Computed values

Within HSE06, a Mg-on-Al substitution adjacent to a Ti-on-Al substitution in AlN (charge +1, spin 1/2, about Cs symmetry, nucleus: N with 4 Al at 1.89 to 1.90 Å, 2.91 Å from the atom with the most spin) is found to have an atomic p spin population ρ_p (PAW sphere) of 0.045 electrons.
Within HSE06, an In-on-Hf substitution adjacent to interstitial Li in monoclinic HfO2 in P2_1/c (charge +1, spin 1/2, about C1 symmetry, nucleus: O with 2 Hf at 2.07 to 2.11 Å, 1 In at 2.28 Å and 1 O at 2.33 Å, 2.33 Å from the atom with the most spin) is found to have an atomic p spin population ρ_p (PAW sphere) of 0.373 electrons.
A F-on-O substitution adjacent to interstitial H in theta-Al2O3 (charge +1, spin 1/2, on the O site with 3 Al at a mean 1.83 Å, about C1 symmetry, nucleus: O with 4 Al at 1.77 to 2.00 Å, 2.25 Å from the atom with the most spin) was studied in HSE06 (remark: this charge is never the stable one), where its atomic p spin population ρ_p (PAW sphere) equals 0.026 electrons.
Within HSE06, a Mn-on-Zr substitution in monoclinic ZrO2 in P2_1/c (charge +1, spin 2, about C1 symmetry, nucleus: O with 3 Zr at 2.05 to 2.19 Å, 4.1 Å from the atom with the most spin) is found to have an atomic p spin population ρ_p (PAW sphere) of 0.028 electrons.